AlKGe(001) surface (P4/nmm) was studied in DFT-r2SCAN, where its surface energy equals 0.10 J/m2. Within DFT-PBE, the (111) surface of AcPt (Cmcm) is found to have a surface energy of 0.72 J/m2. SnGaBaH(01-11) surface (P3m1) was studied in r2SCAN+rVV10 (remark: may be polar), where its surface energy equals 0.89 J/m2. Within DFT-PBE, Au3Y2BaGe3(0001) surface (P3m1) is found to have a surface energy of 0.71 J/m2. Ga4Cr(110) surface (Im-3m) (alternative termination, non-spin-polarized) was studied in DFT-r2SCAN, where its surface energy equals 1.65 J/m2. Os2CeSi2(001) surface (I4/mmm) (different surface termination) was studied in DFT-r2SCAN, where its surface energy equals 1.60 J/m2. Within DFT-r2SCAN, Pt2Hf(013) surface (Pnma) is found to have a surface energy of 1.77 J/m2. Within DFT-r2SCAN, δ-MoN(10-10) surface (P63mc) is found to have a surface energy of 2.30 J/m2.